First-principles data

Task: estimate the PBEsol result for a H monomer on W(211).
Answer: distance to the nearest W atom (at its lowest site) 1.89 Å, height above the clean surface's outermost atom (at its lowest site) 1.37 Å, Bader charge (at its lowest site) -0.45 e and magnitude of its Hirshfeld spin moment (at its lowest site) 0.00 μB